At the ωB97X-D3(BJ) level, the gas-phase oxidative addition Pt(CH3)2(CO) + HCl → PtH(CH3)2Cl(CO) shows a Pt partial charge in the first reactant (Hirshfeld scheme) of 0.26 e, a separation between the Cl and H atoms of the second reactant's reacting bond of 1.28 Å, a Mayer bond order of the reacting Cl-H bond in the second reactant of 0.99 and a Hirshfeld partial charge on the Cl atom of the second reactant of -0.13 e.